rupture of the Si–N linkage upon OH⁻ attack on Si(NH2)F2–NHSiH3 (a molecular model of silicon nitride) in aqueous media, explicit solvation by 3 further H2O, 1 mol dm⁻³ etchant, associative mechanism as an alternative to the lowest route found by ωB97M-V/C-PCM//B3LYP-D4 (remark: this method missed its lab check; ωB97M-V's Si-N barriers are far below those from measured etch rates) => Gibbs free energy barrier at 25 °C (largest rise from the reactants or any preceding minimum) 53.1 kJ/mol
oxidation of the Si–Si bond in the silicon cluster model SiH(SiH3)(OH)–SiH3 by aqueous peracetic acid, 1 M etchant, +3 explicit H2O, multi-step oxidation by LC-ωPBE-D3(BJ)/SMD//B3LYP-D4 (remark: this method missed its lab check) => Gibbs free energy barrier at 25 °C (largest rise from the reactants or any preceding minimum) 101.9 kJ/mol, base-10 logarithm of the per-bond Eyring rate in s⁻¹ at 25 °C and an etchant concentration of 1 mol L⁻¹ -5.1
OH⁻-induced Si–O bond scission in Si(CH3)2(OH)–OSiH3 (low-k OSG cluster model) in aqueous solution, 3 additional explicit water molecules, 1 M etchant, associative mechanism by DLPNO-CCSD(T)/CBS//B3LYP-D4 plus ωB97M-V/SMD solvation (remark: this method missed its lab check) => Gibbs free energy barrier at 25 °C (largest rise from the reactants or any preceding minimum) 67.8 kJ/mol, base-10 logarithm of the per-bond Eyring rate in s⁻¹ at 25 °C and an etchant concentration of 1 mol L⁻¹ 0.9
the aqueous cleavage of the Si-N bond of Si(OH)3-NHBH2 (a cluster model of SiBN) by water, 3 further explicit waters, in pure water, associative path by LC-ωPBE-D3(BJ)/SMD//B3LYP-D4 (remark: this method missed its lab check; ωB97M-V's Si-N barriers are far below those from measured etch rates) => Gibbs free energy barrier at 25 °C (largest rise from the reactants or any preceding minimum) 109.4 kJ/mol, log10 of the per-bond transition state theory rate in s⁻¹ at 25 °C in pure H2O -6.4
the aqueous cleavage of the Si-O bond of Si(OH)2F-OSi(OH)3 (a cluster model of SiO2) by H3PO4 with H3O⁺, 3 further explicit waters, etchant at 1 mol/L, its parts already together, associative path by LC-ωPBE-D3(BJ)/SMD//B3LYP-D4 (remark: this method missed its lab check) => Gibbs free energy barrier at 25 °C (largest rise from the reactants or any preceding minimum) 51.0 kJ/mol, log₁₀(k_TST/s⁻¹) per bond (25 °C, [preassociated etchant] = 1 M) 3.9
aqueous Si–N cleavage of the Si(NH2)3-N(SiH3)2 cluster model of SiN_x with water as the reactant and NH3 as the promoter, 3 additional explicit water molecules, 1 M etchant, associative mechanism by PBE0-D3(BJ)/SMD//B3LYP-D4 (remark: this method missed its lab check; ωB97M-V's Si-N barriers are far below those from measured etch rates) => Gibbs free energy barrier at 25 °C (largest rise from the reactants or any preceding minimum) 62.9 kJ/mol, base-10 logarithm of the per-bond Eyring rate in s⁻¹ at 25 °C and an etchant concentration of 1 mol L⁻¹ 1.8
Si-Si bond oxidation in an aqueous medium with HO2⁻ as the oxidant (silicon represented by a Si(SiH3)3-SiH3 cluster), microsolvated by 3 additional H2O, etchant at 1 M, multistep oxidative route, not the lowest identified by LC-ωPBE-D3(BJ)/SMD//B3LYP-D4 (remark: this method missed its lab check; a structure keeps a stray imaginary mode) => Gibbs free energy barrier at 25 °C (largest rise from the reactants or any preceding minimum) 71.3 kJ/mol
aqueous cleavage of the Si-Si bond of Si(SiH3)(PH2)(OH)-SiH3 (a cluster model of silicon with phosphorus) by F⁻, 3 additional explicit water molecules, 1 M etchant, associative mechanism by LC-ωPBE-D3(BJ)/SMD//B3LYP-D4 (remark: this method missed its lab check) => Gibbs free energy barrier at 25 °C (largest rise from the reactants or any preceding minimum) 90.4 kJ/mol, base-10 logarithm of the per-bond Eyring rate in s⁻¹ at 25 °C and an etchant concentration of 1 mol L⁻¹ -3.0
the aqueous cleavage of the Si-O bond of Si((CH2)3NH2)(OH)2-OSiH3 (a cluster model of a low-k film or a silane's monolayer) by water, 3 further explicit waters, in pure water, an alternative to the lowest path found, associative path by ωB97M-V/SMD//B3LYP-D4 (remark: this method missed its lab check) => Gibbs free energy barrier at 25 °C (largest rise from the reactants or any preceding minimum) 67.9 kJ/mol
the aqueous cleavage of the Si-O bond of Si(OSiH3)F2-OSiH3 (a cluster model of SiO2) by water (helped by F⁻), 3 further explicit waters, etchant at 1 mol/L, associative path by LC-ωPBE-D3(BJ)/SMD//B3LYP-D4 (remark: this method missed its lab check) => Gibbs free energy barrier at 25 °C (largest rise from the reactants or any preceding minimum) 47.6 kJ/mol, base-10 logarithm of the per-bond Eyring rate in s⁻¹ at 25 °C and an etchant concentration of 1 mol L⁻¹ 4.5
the aqueous cleavage of the Ge-Si bond of GeH(SiH3)(OH)-SiH3 (a cluster model of SiGe) by water, 3 further explicit waters, in pure water, an alternative to the lowest path found, direct path with no adduct by ωB97M-V/C-PCM//B3LYP-D4 (remark: this method missed its lab check; rough, as a constrained structure stands in for a saddle; ωB97M-V's barriers for Ge and SiGe are far above those from measured etch rates) => Gibbs free energy barrier at 25 °C (largest rise from the reactants or any preceding minimum) 181.7 kJ/mol
scission by HF(aq) with HCl(aq) of the Si–N bond in the Si(OH)3-NH2 cluster model of SiN_x, reactants plus 3 explicit H2O, preformed etchant complex conc. 1 M, associative mechanism by LC-ωPBE-D3(BJ)/SMD//B3LYP-D4 (remark: this method missed its lab check; ωB97M-V's Si-N barriers are far below those from measured etch rates) => overall free-energy barrier ΔG‡ (25 °C, largest climb from the reactants or any earlier minimum, even an off-pathway one) 24.7 kJ/mol, log₁₀(k_TST/s⁻¹) per bond (25 °C, [preassociated etchant] = 1 M) 8.5
splitting of the silicon–nitrogen bond of SiF2-NH in the SiF2NH(SiH2NH)2 ring, a molecular model of silicon nitride, on reaction with HF in water, explicit solvation by 3 further H2O, 1 mol dm⁻³ etchant, associative mechanism as an alternative to the lowest route found by PBE0-D3(BJ)/SMD//B3LYP-D4 (remark: this method missed its lab check; ωB97M-V's Si-N barriers are far below those from measured etch rates) => Gibbs free energy barrier at 25 °C (largest rise from the reactants or any preceding minimum) 62.1 kJ/mol
the aqueous cleavage of the Si-H bond of Si(OSiH3)3-H (a cluster model of silicon's native oxide) by water (helped by H3PO4), 3 further explicit waters, etchant at 1 mol/L, an alternative to the lowest path found, associative path by LC-ωPBE-D3(BJ)/SMD//B3LYP-D4 (remark: this method missed its lab check) => Gibbs free energy barrier at 25 °C (largest rise from the reactants or any preceding minimum) 113.6 kJ/mol
the aqueous cleavage of the Ge-H bond of Ge(GeH3)2(OH)-H (a cluster model of germanium) by F⁻, 3 further explicit waters, etchant at 1 mol/L, direct path with no adduct by ωB97M-V/C-PCM//B3LYP-D4 (remark: this method missed its lab check; rough, as its top isn't a saddle; ωB97M-V's barriers for Ge and SiGe are far above those from measured etch rates) => Gibbs free energy barrier at 25 °C (largest rise from the reactants or any preceding minimum) 142.4 kJ/mol, base-10 logarithm of the per-bond Eyring rate in s⁻¹ at 25 °C and an etchant concentration of 1 mol L⁻¹ -12.2
Si-N bond breaking by acid hydrolysis (H3O⁺ in water, Si3N4 cluster model Si(NH2)2F-NHSiH3), no further explicit waters, etchant at 1 mol/L, an alternative to the lowest path found, associative path by ωB97M-V/SMD//B3LYP-D4 (remark: this method missed its lab check; with so few waters the separated reactants lie too high, so the etchant seems too reactive; ωB97M-V's Si-N barriers are far below those from measured etch rates) => Gibbs free energy barrier at 25 °C (largest rise from the reactants or any preceding minimum) 140.1 kJ/mol